Within PBEsol, monoclinic GaIn4As2Sb3 (space group No. 8) (+1.5% biaxial strain in the (100) plane, other dimensions held) is found to have a strain energy of 4.759 meV atom⁻¹ and a ⟨σ_∥⟩ (tension positive) of 1.628 GPa.
cubic NaLi2As (space group No. 225) was studied in LDA, where its volume per atom equals 15 Å³/atom.